HfS₆SnZr (Cm)
functional: DFT (LDA)
remark: doubtful: it includes the strain energy of another functional's geometry
enthalpy of mixing ΔH_mix from the C2/m end members Hf₂SnS₆ and Zr₂SnS₆: 0.232 meV/atom